{"compound": "NiAs-type MgTe", "space_group": "P63/mmc", "system": "+3% biaxial strain in the (0001) plane", "method": "TASK", "electron effective mass [m_e]": 0.32}
{"compound": "tetragonal InTi2Si", "space_group": "P4/mmm", "method": "hybrid DFT (HSE06)", "remark": "doubtful: it includes the strain energy of another functional's geometry", "formation energy [eV/atom]": -0.4}